ordered Cd<sub>0.25</sub>Mg<sub>0.75</sub>S<sub>0.5</sub>Te<sub>0.5</sub> [Pm], biaxially strained by -1.5% in the (001) plane by r²SCAN => total energy per atom referenced to zero strain 3.356 meV atom⁻¹, average in-plane normal stress (+ tensile, − compressive) -1.284 GPa
Al<sub>4</sub>GeO<sub>8</sub> [C2/m], +2% uniaxial deformation along [100], cell otherwise fixed by rigid-ion Morse (force field) => total energy per atom referenced to zero strain 2.706 meV atom⁻¹, σ (uniaxial, tension positive) 4.432 GPa
chalcopyrite cadmium germanium phosphide [I-42d], biaxially strained by +0.5% in the (001) plane by r²SCAN => total energy per atom referenced to zero strain 0.341 meV atom⁻¹, average in-plane normal stress (+ tensile, − compressive) 0.484 GPa
InGa<sub>2</sub>Al<sub>3</sub>Sb<sub>6</sub> [P3m1], biaxially strained by +1% in the (11-20) plane by r²SCAN => total energy per atom referenced to zero strain 2.096 meV atom⁻¹, average in-plane normal stress (+ tensile, − compressive) 1.099 GPa